crystal & system & method & remark & Arrhenius activation energy of the reaction from the adsorbed state at 250 °C [eV] & log10 of the forward rate constant from the adsorbed state (s⁻¹) at 250 °C & log k$_b$ (base 10, backward reaction, s⁻¹) at 250 °C & log10 γ (γ = reaction probability per collision) at 250 °C \\
\hline
dried amorphous SiO2, with strained, exposed Si and 1.4 free OH per nm² & reaction SiH3Cl → SiH3* + Cl*, 1.45 nm² cell, gas at 10 Pa & transition-state theory on ωB97M-V//r²SCAN+rVV10 & r2SCAN+rVV10 missed its lab check on sticking probabilities; one patch of a glass that a learned potential made; the slab has a lower form & 0.67 & 5.4 & -17.3 & -6.3 \\